Computed values

Task: estimate the SevenNet-l3i5 (machine-learned potential) result for PdCoFe4 [P4/mmm] (remark: doubtful: it relaxed to a cell whose proportions differ from the given one's by over 8%).
Answer: bulk modulus 245 GPa

Q: What does r²SCAN give for Gd3TiO [No. 115] (keeping the Gd3ZrO lattice) (remark: doubtful)?
A: The bulk modulus is 62 GPa.

Task: estimate the GGA-PBEsol result for ZnHfN2 [No. 156].
Answer: bulk modulus 203 GPa

Q: What does r²SCAN give for CuNiAl [No. 156]?
A: The bulk modulus is 147 GPa.

Q: What does r²SCAN give for Mo6SnSi [P4/mmm]?
A: The bulk modulus is 235 GPa.

Task: estimate the PET-OMat-S (machine-learned potential) result for Pt2NiGe3 [R3m].
Answer: bulk modulus 121 GPa

Task: estimate the SevenNet-l3i5 (machine-learned potential) result for MnNi3Te2Se2 [No. 35].
Answer: bulk modulus 58 GPa

Q: What does SevenNet-0 (machine-learned potential) give for NaTbO2 [No. 74]?
A: The bulk modulus is 103 GPa.